Calculated properties

## CaLuHg6 (P-6m2)
Ziman's formula (on r²SCAN's electron-phonon coupling, with PBEsol's spin-orbit correction) results
phonon-limited TCR at 300 K: 0.337 % per K

## ZrCuKS₃ (Cmcm), (130) slab
r²SCAN results
surface energy: 0.41 J m-2

## Lu4Zr3O12 (P-1), (111) surface
r²SCAN results
surface energy: 1.01 J m-2

## TiBa₂O₄ (P2₁/c)
DD-RSH-CAM with spin-orbit coupling results
offset of the lowest direct gap above the band gap calculated with DD-RSH-CAM: 0.13 eV